We ran PBEsol on Cd2AgAlTe4 in I-42m and found that its elastic constant C13 is 39.14 GPa, its elastic constant C33 is 57.02 GPa, its elastic constant C44 is 21.40 GPa, its Poisson's ratio (Hill average) is 0.346, its longitudinal speed of sound in a polycrystal is 3.424 km/s and its transverse speed of sound in a polycrystal is 1.661 km/s.

When CdGa2Se2Te2 in C2 (at the lattice parameters of MgGa2Se2Te2) is calculated with r2SCAN, the lowest optical phonon at the zone centre (negative if imaginary) is 53.09 cm⁻¹, the mean electronic relative permittivity is 7.638 and the long-wavelength refractive index (mean over directions) is 2.764.